Compound  Space group  System  Method  Remark  Result
rhodium silicide (RhSi)  No. 198  (110) slab, B20 structure, 16.6 Å slab, relaxed in the 1×1 cell, cut between atomic planes 0.44 Å apart, with Si outermost on both sides, for the outermost Si atom  r2SCAN  -  outward displacement from the bulk site -0.13 Å; lateral displacement from the bulk site 0.12 Å; Bader charge 0.60 e; shortest Si-Rh distance 2.388 Å
BeCu(111) surface  No. 221  15.4 Å slab, relaxed in the 1×1 cell, cut between atomic planes 0.77 Å apart, with Cu outermost on one side and Be on the other, on the side cut with Cu outermost, for the Be atom 2.20 Å below the outermost atom  r2SCAN  -  outward displacement from the bulk site -0.08 Å; lateral displacement from the bulk site 0.00 Å; Bader charge 1.42 e; shortest Be-Cu distance 2.202 Å
molybdenum monocarbide (MoC)  No. 187  (11-20) slab, WC-type structure, 16.0 Å slab, relaxed in the 1×1 cell, cut between atomic planes 1.46 Å apart, with Mo and C outermost on both sides, for the C atom 0.08 Å below the outermost atom  r2SCAN  -  outward displacement from the bulk site -0.18 Å; lateral displacement from the bulk site 0.16 Å; Bader charge -1.13 e; shortest C-Mo distance 2.024 Å
BaTiO3  P4mm  (100) surface, tetragonal perovskite structure, 15.9 Å slab, relaxed in the 1×1 cell, cut between atomic planes 1.99 Å apart, with Ti and O outermost on one side and Ba and O on the other, on the side cut with Ti and O outermost, for the Ti atom 0.14 Å below the outermost atom  r2SCAN  in r2SCAN the structure is unstable, or nearly so, even before it's strained; may depend on the slab's thickness  outward displacement from the bulk site -0.12 Å; lateral displacement from the bulk site 0.07 Å; Bader charge 2.23 e; shortest Ti-O distance 1.773 Å